Simulation summary

Calculations on orthorhombic ordered Al0.5Ga0.5P0.5As0.5 (No. 25) ((3+3) SL) with PET-OMat-S (machine-learned potential) yield a volume of 22.2 Å³ per atom.

Calculations on monoclinic HfZr2MoC4 (No. 8) with r²SCAN yield a density of states within about 0.4 eV of the Fermi level of 0.282 states/eV per atom.

Calculations on hexagonal ordered Hf0.5Zr0.5WN2 (No. 187) ((2+2) SL) with GGA-PBEsol yield a density of 13.24 g/cm³, a mean distance to the nearest neighbour of 2.192 Å, a lattice constant a of 2.925 Å, a lattice constant c of 23.47 Å, a mean distance from Hf to its 6 nearest neighbours of 2.313 Å and a mean distance from Zr to its 6 nearest neighbours of 2.353 Å.

Calculations on Hg2PbGeO6 (R-3) (1 + 1 superlattice) with MACE-MPA-0 (machine-learned potential) yield a shear modulus (Hill average) of 57.60 GPa, a Young's modulus (Hill average) of 152.2 GPa, a highest zone-centre vibration of the computed cell of 578.2 cm⁻¹, a Poisson's ratio (Hill average) of 0.322, a longitudinal speed of sound in a polycrystal of 4.690 km/s and a transverse speed of sound in a polycrystal of 2.405 km/s.

With PBE+D3(BJ), we obtain for a 2D slab of MoSeTe (bilayer, one layer rotated by 180°, Te directly above Se) (remark: doubtful) an ionization energy of 5.47 eV.

With GGA-PBE, we obtain for orthorhombic ordered TaTiSi1.5Ge0.5 (No. 25) ((2+2) SL) a density of states within about 0.4 eV of the Fermi level of 0.497 states/eV per atom.

With GGA-PBE, we obtain for rhombohedral Nb4CNO2 (No. 166) ((1+1) SL) a density of states within about 0.4 eV of the Fermi level of 0.437 states/eV per atom.

With PBE+D3(BJ), we obtain for a 2D slab of MoS2 (molybdenum disulphide) (parallel-stacked bilayer with S in the hollow position) (remark: doubtful) an electron affinity of 4.16 eV.

Calculations on trigonal ordered Zr0.5Ti0.5 (No. 164) ((2+2) SL) with revPBE yield a volume of 20.8 Å³ per atom.

Calculations on monoclinic ordered Sn0.25Ge0.75S0.5Te0.25Se0.25 (No. 6) ((2+2) SL) with rev-vdW-DF2 yield a formation energy of -0.31 eV per atom.

With EAM (force field), we obtain for orthorhombic ZrAlFe4 (No. 51) ((2+2) SL) a shear modulus (Hill average) of 80.91 GPa, a Young's modulus (Hill average) of 210.0 GPa, a Poisson's ratio (Hill average) of 0.298, a longitudinal speed of sound in a polycrystal of 6.369 km/s, a transverse speed of sound in a polycrystal of 3.418 km/s and an elastic Debye temperature of 475.5 K.

Calculations on a sheet of WSe2 (two layers, turned 180°, Se over Se) with GGA-PBE yield an electron affinity of 3.50 eV.

Calculations on CdZnSSe (P3m1) with GGA-PBEsol yield a lattice constant a of 4.047 Å, a lattice constant c of 6.649 Å, a density of 5.085 g/cm³, a mean distance to the nearest neighbour of 2.402 Å and a mean distance from Zn to its 4 nearest neighbours of 2.430 Å.

Calculations on trigonal NiCuAl (No. 156) with PET-OMat-S (machine-learned potential) yield a formation energy of -0.15 eV per atom.

With PET-OMAD-S (machine-learned potential), we obtain for tetragonal Hf2Ti2CN (No. 119) ((1+1) SL) a formation energy of -1.01 eV per atom.

With AM05, we obtain for orthorhombic CsSnClIBr (No. 47) ((1+1) SL) a formation energy of -1.35 eV per atom.

With GGA-PBEsol, we obtain for orthorhombic MnP (manganese phosphide) (No. 62) a magnetic moment of 0.63 μB per atom. Experimentally, it has a saturation moment per atom of 0.65 μB (single crystal, 0 K).

With GGA-PBEsol, we obtain for tetragonal MnAlSi (No. 129) a formation energy of -0.36 eV per atom.

Calculations on a 2D slab of HfSTe (bilayer, one layer rotated by 180°, Te directly above S) with optB86b-vdW (remark: doubtful) yield a work function of 4.96 eV.

With LDA, we obtain for trigonal ordered W0.5Mo0.5SeTe (No. 156) a volume of 21.7 Å³ per atom.

Calculations on tetragonal LiBiTe2 (No. 141) with GGA-PBEsol yield a formation energy of -0.48 eV per atom.

Calculations on trigonal ordered Ge0.25Si0.75 (No. 156) with GGA-PBE yield a hole mass (harmonic mean over directions) of 0.194 m_e.

With MEAM (force field), we obtain for tetragonal MnFeCo (No. 107) a volume of 11.6 Å³ per atom.

With AM05, we obtain for monoclinic ordered CdMg0.5Zn0.5AsI (No. 6) ((2+2) SL) a volume of 32.9 Å³ per atom.